DFT results

crystal; case; functional; remark; result
single Ni_Si defect 1.5 Å beneath the Si-terminated IrSi(011) surface; unit cell with b < a < c; rev-vdW-DF2; -; "height h of Ni above the top atoms of the bare surface -1.59 Å; displacement Δr of Ni from its nominal lattice site 0.21 Å; nearest-neighbor Ni–Si distance 2.40 Å; nearest-neighbor Ni–Ir distance 2.51 Å; Bader charge of the nickel atom 0.10 e; maximum atomic displacement d_max in the host 0.30 Å"
O in an interstitial site at the commensurate NiAl(110)/3C-SiC(111) interface with Si termination on the SiC side; one solute per 1.16 nm² of interface, lattice-matched at 10:14 surface cells with a 10.9° twist, mismatch strain of 1.4% and -0.6% taken up by SiC; RPBE; "not checked against measurements; an idealized interface, with no sites tried inside the SiC"; energy of the solute at its most stable segregation site minus that at an interstitial site in bulk NiAl -2.97 eV